DFT results

ScIrO4(100) surface (P21/c)
functional: r2SCAN
ionization potential: 5.45 eV

TiTaFe4Al2(210) surface (P4/mmm)
functional: r2SCAN
surface energy: 2.41 J/m2